[r2SCAN+SOC] Hf2Zr3Sb3 (P6_3/mcm, No. 193), neutral vacant Sb site (Va_{Sb}), calculated in a cell of 32 atoms: electronic density of states near the Fermi level (within about 0.4 eV) = 0.704 states/eV per atom
[r2SCAN meta-GGA] Ti2V3Mo2 (C2/m): volume per atom = 15 A^3/atom